Computed values

Cu4NiAgAl6 (I4/mmm) | DFT-r2SCAN (remark: doubtful: the cell and its end members may not have kept one structure) | alloy formation enthalpy from the P4/mmm parent compounds Cu2NiAl3 and Cu2AgAl3 35.52 meV atom⁻¹